Q: What does GGA-PBE give for a (10-10)-oriented surface of hexagonal TaN (P-62m) (11.9-Å-thick slab)?
A: The workfunction is 4.4 eV.
In experiments on TaN (phase not stated), the work function is 4.3 eV (film, approximate, gate metal).

Q: What does GGA-PBEsol give for the (100) surface of PdAg2 (C2/m) (12.7 Å film)?
A: The workfunction is 4.5 eV.

Task: estimate the r²SCAN result for a (110)-oriented surface of orthorhombic NbTiGe<sub>4</sub> (F222) (8.6-Å-thick slab).
Answer: workfunction 4.1 eV

Task: estimate the GGA-PBE result for a (010)-oriented surface of orthorhombic ordered Ta<sub>0.5</sub>Nb<sub>0.5</sub>P (Pmm2) (14.9-Å-thick slab).
Answer: workfunction 4.8 eV

Q: What does LDA give for P<sub>Se</sub> in a sheet of WSSe (1 out of 12) (remark: doubtful)?
A: The workfunction is 6.1 eV.

Q: What does r²SCAN give for a (110)-oriented surface of tetragonal Mo<sub>2</sub>W (I4/mmm) (11.1-Å-thick slab)?
A: The workfunction is 4.6 eV.

Q: What does GGA-PBE give for the (100) surface of SnSb (P4/mmm) (9.3 Å film)?
A: The workfunction is 4.1 eV.

Task: estimate the GGA-PBEsol result for a (110)-oriented surface of Heusler Co<sub>2</sub>MnSi (Fm-3m) (5.9-Å-thick slab).
Answer: workfunction 4.8 eV

Q: What does AM05 give for a (0001)-oriented surface of hcp Ag (P6<sub>3</sub>/mmc) (9.6-Å-thick slab)?
A: The workfunction is 4.5 eV.
When Ag (Fm-3m) is measured, the work function is 4.64 eV.

Q: What does GGA-PBEsol give for a (010)-oriented surface of orthorhombic Al<sub>4</sub>Cu (Immm) (7.7-Å-thick slab)?
A: The workfunction is 4.5 eV.

Q: What does GGA-PBEsol give for a (111)-oriented surface of cubic Th<sub>3</sub>Na (Pm-3m) (14.3-Å-thick slab)?
A: The workfunction is 3.5 eV.

Task: estimate the GGA-PBEsol result for a (110)-oriented surface of triclinic GeCSi<sub>4</sub> (P-1) (9.2-Å-thick slab).
Answer: workfunction 4.6 eV